Calculated properties

Ba₂CdAs₂ (barium cadmium arsenide) in Cmc2₁
functional: PBE0
calculated energy gap: 1.74 eV

alpha-cristobalite SiO2 in P41212, (001) surface, 8.6 Å film
functional: PBE
remark: doubtful: it includes the strain energy of another functional's geometry
surface energy γ: 2.09 J/m^2
lab value: SiO2 (amorphous): mean surface energy 0.27 J/m² (surface enthalpy)

PdPt₅Ge₃ (palladium platinum germanide) in Amm2, (010) face, 17.6 Å thick
functional: PET-OMat-S (machine-learned potential)
surface energy γ: 1.17 J/m^2

L10 CoPt
functional: PET-OMat-S (machine-learned potential)
E_f: -0.09 eV/atom